Task: estimate the HSE06 ΔSCF on r2SCAN+rVV10 geometries result for a surface Ge atom (bonded to 3 Ge, and to In of the adsorbate; 0.3 Å below the adsorbate-free surface's top heavy atom; one of 2 alike) beside the adsorbed product of the step InMe2* → InMe* + Me* (earlier: InMe3 dissociates at its bond to Me) on bare Ge(100) p(2×2) surface with tilted dimers (at a coverage of 0.78/nm²) (remark: its lab check passed, but had no case like this; a 3p hole stands in for the 3d one; the product may have lower forms).
Answer: Ge 3d5/2 core ionization energy (relative to the vacuum level of the surface with no adsorbate, calibrated using one experimental peak) 33.56 eV and Ge 3d5/2 core-level shift with respect to the substrate line -0.26 eV

Task: estimate the PBEsol ΔSCF on r2SCAN+rVV10 geometries result for a surface Ge atom (bonded to 2 Ge and Si, and to W of the adsorbate; 0.5 Å below the adsorbate-free surface's top heavy atom) beside reacted WF6 (split into F5W (on Ge and Si) and F (on Si)) on bare Si0.5Ge0.5(100) slab with surface dimers buckled in a p(2 × 2) pattern (at a coverage of 0.82/nm²) (remark: its lab check passed, but had no case like this; one random arrangement of the alloy; a 3p hole stands in for the 3d one; other products may be lower; less sure, as electrons probably drifted into a level that the hole pulls down).
Answer: Ge 3d5/2 core ionization energy (relative to the vacuum level of the surface with no adsorbate, calibrated using one experimental peak) 34.08 eV and Ge 3d5/2 core-level shift with respect to the substrate line 0.15 eV